| crystal | space group | case | method | remark | result |
|---|---|---|---|---|---|
| hexagonal SiC | P6_3mc | In replacing Si at the C-core Frank partial of vacancy type, 4H polytype, b = 1/4[0001], u = ⟨11-20⟩, stacking-fault plane (0001), lowest-energy core model found, linear defect density 1 per 12.3 Å | HSE06 on r2SCAN geometries | the same calculation in r2SCAN missed its lab check in Si | defect–dislocation binding energy at E_F = E_V + 0.74 eV, positive for attraction 2.91 eV; defect–dislocation binding energy at E_F = E_V + 2.27 eV, positive for attraction 1.76 eV |
| bulk BP (F-43m) in which Te substitutes for 3.12% of the P (N_Te = 1.3×10²¹ cm⁻³) | - | periodic neutral impurities, r2SCAN lattice of the undoped host, spin-orbit coupling neglected | LAK on r2SCAN geometries | not checked against measurements | ΔE_V on doping (host-core aligned) -0.042 eV; valence-band-edge spectral weight after doping 99 %; VBM weight on Te 2.4 %; change in CBM energy due to doping, with the host atom cores as reference -0.105 eV; fraction of spectral weight preserved at the conduction band edge 99 %; fraction of the conduction band edge state on tellurium 5.9 % |
| gas-phase addition pathway from CrO2Cl2 + BCl3 to CrO(BCl2O)Cl3 | - | - | transition-state theory with Eckart tunneling on ωB97M-V//ωB97X-D3(BJ) | not checked against measurements; part of the path wasn't followed, so the barrier may be higher; may be far slower at low pressure | log10(k_∞/k_coll) at 100 °C -15.4; log10(k_∞/k_coll) at 200 °C -13.4; log10(k_∞/k_coll) at 300 °C -12.1; log10(k_∞/k_coll) at 400 °C -11.1 |
| (0001)-oriented α-Al2O3 with its surface hydroxylated to 15.3 bridging OH per nm² | - | surface O atom (bonded to 2 Al, and to Ga of the adsorbate; accepting an H bond from O; level with the adsorbate-free surface's top heavy atom) beside the adsorbed product of the step O-H* + GaMe3 → O-GaMe2* + CH4, surface concentration Γ = 0.73 nm⁻² | r2SCAN ΔSCF on r2SCAN+rVV10 geometries | its lab check passed, but had no case like this; the product may have lower forms | O 1s binding energy shift relative to the substrate peak -0.47 eV; O 1s core-level shift excluding final-state screening, relative to the same line of the substrate -0.52 eV; core-hole screening contribution to the O 1s BE shift relative to the substrate signal 0.05 eV |